PET-OMat-S+D3(BJ) (machine-learned potential) predicts that tin(IV) sulfide in Pa-3 has an energy relative to the Fd-3m structure of 202.9 meV/atom.